Task: estimate the DFT-PBEsol result for orthorhombic SrCaH₄ (space group Pmn2₁, #31).
Answer: lowest optical phonon at the zone centre (negative if imaginary) 93.34 cm⁻¹